Simulation summary

compound & space group & functional & r2SCAN-based critical temperature within the isotropic Migdal–Eliashberg formalism [K] \\
\hline
Er$_4$CdS$_2$ & Cmcm & isotropic Eliashberg theory in r2SCAN & 0.2 \\
SrPd$_4$As$_2$ & P4$_2$/mnm & isotropic Eliashberg theory in r2SCAN & 0.0 \\